Calculated properties

monoclinic MnFePt3 [C2/c]
functional: r²SCAN
mean net atomic charge of Mn from Bader analysis: 1.03 e
mean net atomic charge of Fe from Bader analysis: 0.89 e
mean net atomic charge of Pt from Bader analysis: -0.64 e

rhombohedral Na3PdSc3O8 [R-3m]
functional: HSE06
computed Eg (direct): 3.38 eV
computed SOC-corrected band gap: 3.38 eV

monoclinic Ti4VPd [C2/m]
functional: r²SCAN
DOS(EF): 0.64 per eV per atom

TlPH2Se2 [C2/m]
functional: r²SCAN+rVV10 shifted to the HSE06 gap
refractive index nb at 589 nm: 2.56
RI at 589 nm (vibration direction 50° from a): 2.67
n (λ = 589 nm, E at 14° to c): 2.90

monoclinic Cs3La2CeS6 [C2/m]
functional: r²SCAN+rVV10
electron effective mass in a direction tilted 2 degrees from the perpendicular to the ab plane: 0.64 m₀
effective electron mass m*e (⊥ to that direction): 0.62 m₀

cubic K4Mg3MnF12 [Im-3m]
functional: r²SCAN+U
G-modulus: 45.1 GPa
Young's modulus of elasticity: 113 GPa
Poisson's coefficient ν: 0.25
calculated density: 3.24 g/cm3
bulk modulus of elasticity: 76.1 GPa
universal elastic anisotropy index: 0.05

cubic K2Pb2O3 [I213]
functional: r²SCAN
mean net atomic charge of K from Bader analysis: 0.82 e
mean net atomic charge of Pb from Bader analysis: 1.12 e
mean net atomic charge of O from Bader analysis: -1.30 e

SrPtSn [Pnma]
functional: r²SCAN
bulk modulus K: 77 GPa

Ho2AlSi2 [Immm]
functional: r²SCAN
σ_abs/V for a small spherical nanoparticle in water at λ = 400–700 nm: 12 μm²/μm³
σ_abs/V for a small spherical nanoparticle in water at λ = 700–1350 nm: 4.7 μm²/μm³

tetragonal PdAuGa4 [P4/mmm]
functional: r²SCAN
wavelength of the dip in reflectivity: 520 nm
dip reflectivity R_dip: 53 %

monoclinic KSr2PuBr8 [P2/m]
functional: r²SCAN+U
unsigned quadrupole coupling constant (QCC) of Sr: 16.0 MHz
frequency of the uppermost Sr NQR line: 2.60 MHz

Cs8AuCl3 [C2/m]
functional: r²SCAN+rVV10
Cs 5p electron count per atom (filled states): 6.0
centroid of the occupied Cs 5p PDOS (EF = 0): -11.08 eV
Au 5d electron count per atom (filled states): 9.9
centroid of the occupied Au 5d PDOS (EF = 0): -4.53 eV
Cl 3p electron count per atom (filled states): 5.8
centroid of the occupied Cl 3p PDOS (EF = 0): -5.41 eV

La10Ga5Cl4 [I4/mcm]
functional: r²SCAN+rVV10
smallest gallium–gallium separation d_min: 2.73 angstrom
La–Cl nearest-neighbor distance: 3.00 angstrom
La–Ga nearest-neighbor distance: 3.09 angstrom

tetragonal Sc4TaIr5 [P4/mmm]
functional: r²SCAN
net magnetization: 0.02 μB/atom

tetragonal Sr4OF6 [P42/nmc]
functional: r²SCAN
O 2p electron count per atom (filled states): 5.4
barycentre of the filled part of the O 2p band referenced to the valence band edge Ev: -0.06 eV
F 2p electron count per atom (filled states): 5.8
barycentre of the filled part of the F 2p band referenced to the valence band edge Ev: -3.42 eV

monoclinic YNi11Si [C2/m]
functional: r²SCAN
ΔEf: -0.24 eV per atom

monoclinic Fe2Ni5Rh4 [C2/m]
functional: r²SCAN
Fe–Ni nearest-neighbor distance: 2.47 angstrom
Ni–Rh nearest-neighbor distance: 2.54 angstrom

monoclinic Cs2Se2Cl [C2/m]
functional: r²SCAN+rVV10
Cs 5p electron count per atom (filled states): 6.0
centroid of the occupied Cs 5p PDOS (EF = 0): -8.53 eV
Se 4p electron count per atom (filled states): 4.4
Cl 3p electron count per atom (filled states): 5.8
centroid of the occupied Cl 3p PDOS (EF = 0): -2.60 eV

Tl3NiCl6 [P21/c]
functional: r²SCAN+U+rVV10
saturation magnetisation μ_0M_s: 0.050 T
spin polarisation at the Fermi level: -52 %

orthorhombic CsSmMnSe3 [Cmcm]
functional: r²SCAN+rVV10 shifted to the HSE06 gap
long-wavelength refractive index: 2.27
high-frequency dielectric constant: 5.16
n(589 nm): 2.42
zero-frequency electronic birefringence Δn(0): 0.178
birefringence at 589 nm: 0.257
Abbe no.: 10

Sr2SiTe2Se2 [P21/m]
functional: r²SCAN+rVV10
effective hole mass parallel to b: 0.28 m₀
hole eff. mass (7° from c): 0.84 m₀
valence-band hole effective mass at an angle of 7° to the reciprocal axis a*: 0.95 m₀

LiReCl6 [C2/m]
functional: r²SCAN+rVV10
ΔEf: -1.15 eV per atom

YZn11Ge [C2/m]
functional: r²SCAN
ε2^inter(3 eV): 18
ε2^inter(5 eV): 4.4

rhombohedral Ag6NiCl12 [R-3]
functional: HSE06
computed electronic band gap: 0.00 eV